Computed values

Si on Hf's site near the interface of monoclinic HfO2(001) on amorphous SiO2, 0.4 Å from interface 2 on the m-HfO₂ side, 7-fold O-coordinated site; HSE06 (remark: one site in one model; a metastable level; includes a wider rearrangement of the stack; not converged with the cell's size; this method missed its lab check; includes rebonding); ε_opt(-2→-1) above the m-HfO₂ VBM 2.06 eV; lattice relaxation energy following the vertical -2 → -1 transition 3.06 eV; total mass-weighted displacement, -1/-2 12.2 amu^½ Å